Within DFT-r2SCAN, ScAl2N3 (space group Pmn21, no. 31) is found to have an enthalpy of formation of -1.76 eV per atom. Within DFT-r2SCAN, HfTiReAu (space group P4/nmm, no. 129) is found to have an enthalpy of formation of -0.49 eV per atom. IrWSe5 (space group P-1, no. 2) was studied in r2SCAN+rVV10, where its enthalpy of formation equals -0.39 eV per atom. LaMnAlO4 (space group Pca21, no. 29) was studied in r2SCAN+U, where its enthalpy of formation equals -3.06 eV per atom.